Computed values

At the r2SCAN+rVV10 level, C18H14Cl2N2Pd (space group No. 15) shows a nearest-neighbour H–C distance of 1.08 Å, a nearest-neighbour N–C distance of 1.32 Å, a first-neighbor distance r(C–C) of 1.37 Å, a nearest-neighbour N–Pd distance of 2.02 Å and a nearest-neighbour Pd–Cl distance of 2.31 Å.

At the r2SCAN level, V2Fe3Pt3 (space group No. 47) shows a saturation magnetization of 0.40 T and a spin polarisation at the Fermi level of -80 %.